DFT results

| Compound | Space group | Theory | Remark | Net moment [μB per atom] |
|---|---|---|---|---|
| H4MnNBr3 | P63 | PBEsol+SOC | not the ground state | 0.6 |